Ga dangling bond (backed by three N) with the Ga replaced by Ge, near the interface of SiO2 on the polar faces of Al0.25Ga0.75N, 0.5 Å from interface 1 on the Al0.25Ga0.75N side, metal-face Al0.25Ga0.75N(0001) in contact with SiO2 by HISS (remark: one site in one model; the defect moves or rebonds away from this site; a hybrid's energy for a metal is a doubtful reference; not checked against measurements) => passivation reaction energy (negative if exothermic) exchanging atoms with Ge and α-Ga (Fermi level at mid-gap of Al0.25Ga0.75N) 1.08 eV